Calculated properties

r2SCAN+rVV10 run on PdSiS2Se (space group C2/m, monoclinic), arsenic-for-selenium substitution (AsSe), 1 in 6 finished: net spin moment of the cell = 1 μB, largest spin moment on one atom = 0.180 μB
PET-OMat-S+D3(BJ) (machine-learned potential) run on α-AgGaO2 (space group R-3m), Zr substituting for Ga, 1 in 7 finished: substitution energy = -3.4 eV
HISS run on SnGe4SSe4 (space group R3m, rhombohedral), (11-20)-oriented surface, 5.9 Å film finished: electron affinity = 4.1 eV
HSE run on Y-Ni-Al compound Y3Ni6Al2 (space group Im-3m, cubic), tin-for-aluminum substitution (SnAl), 1 in 8 finished: density of states within about 0.4 eV of the Fermi level = 0.421 states/eV per atom
PBEsol+DMFT run on Sr3VSi2O8 (space group P-3m1, trigonal) finished: largest lasting moment of a d shell in the paramagnet = 2.920 μB, largest instantaneous moment of a d shell = 2.996 μB
r²SCAN run on zirconium tritelluride (space group P21/m, monoclinic), bromine-for-tellurium substitution (BrTe) (site 3 of 3), 1 in 24 (remark: doubtful) finished: density of states within about 0.4 eV of the Fermi level = 0.242 states/eV per atom
GGA-PBEsol run on Nb3W2Mo (space group P4mm) finished: lowest optical phonon at the zone centre (negative if imaginary) = 82.86 cm⁻¹
HSE run on Ti-Pt-In compound Ti12PtIn3 (space group P4/mmm, tetragonal), neutral antisite platinum on the indium sublattice (PtIn) (site 2 of 2), 32-atom cell finished: density of states within about 0.4 eV of the Fermi level = 0.909 states/eV per atom
GGA-PBEsol run on In2Al5P3Sb4 (space group Cm), neutral Al-on-P antisite (next to 1 Al and 3 In), 42-atom cell (remark: doubtful) finished: net spin moment of the cell = 0.123 μB, largest spin moment on one atom = 0.015 μB
HSE run on Sr-In-Bi compound SrIn2Bi, slab model of the (100) surface, about 10 Å thick (on the ordered crystal's own axes), with Tl for the outermost In (remark: doubtful) finished: density of states within about 0.2 eV of the Fermi level = 0.310 states/eV per atom
HSE run on LiBa4Bi3O12 (space group Im-3m) finished: calculated band gap = 2.1 eV
HSE run on Ca-Mg-Zn compound Ca2Mg3Zn (space group R-3m, rhombohedral), indium-for-zinc substitution (InZn), 1 in 4 finished: substitution energy = -0.7 eV